{"compound": "entrance-channel complex of the gas-phase NbF5 + Al(CH3)2Cl → NbClF4 + Al(CH3)2F exchange reaction", "system": "multiplicity: singlet", "method": "PBE0-D3(BJ)//ωB97X-D3(BJ)", "remark": "not checked against measurements", "enthalpy minus the summed enthalpies of the isolated reactants, all at 298 K [kJ/mol]": -85.1}
{"compound": "the reactant complex of the gas-phase reaction Mo(cyclo[CH2CHCHCHCHCHCH])(CO)2 + SiH3NHSiH3 → MoH(cyclo[CH2CHCHCHCHCHCH])(N(SiH3)2)(CO)2", "system": "singlet; second reactant: a molecular model of an imide bridge; surface modeled: silicon nitride", "method": "PBE0-D3(BJ)//ωB97X-D3(BJ)", "remark": "not checked against measurements", "enthalpy minus the summed enthalpies of the isolated reactants, all at 298 K [kJ/mol]": -114.2}
{"compound": "intermediate complex in the ligand exchange TaF5 + TiCl4 → TaClF4 + TiCl3F in the gas phase", "system": "on the singlet surface, new bonds made with the old ones still present", "method": "r2SCAN-D4//ωB97X-D3(BJ)", "remark": "not checked against measurements", "enthalpy minus the summed enthalpies of the isolated reactants, all at 298 K [kJ/mol]": -47.7}
{"compound": "reactant complex of the gas-phase reaction Al(CH3CH(CH3)O)(CH3)2 + SiCl(OSiH3)3 → Al(CH3)2Cl + Si(OSiH3)3(OCH(CH3)2)", "system": "singlet; second reactant: a molecular model of a chloride; surface modeled: silica", "method": "PW6B95-D3(BJ)//ωB97X-D3(BJ)", "remark": "not checked against measurements", "enthalpy minus the summed enthalpies of the isolated reactants, all at 298 K [kJ/mol]": -110.0}